Calculated properties

La2PdPtGa2N2 (P21/m) (2 + 2 superlattice) was studied in r2SCAN, where its formation energy equals -1.14 eV/atom.